crystal  space group  case  functional  calculated VBM–CBM gap [eV]
triclinic C₁₄H₁₄Cl₂N₂OZn  P-1  at 2 GPa  r2SCANh  2.46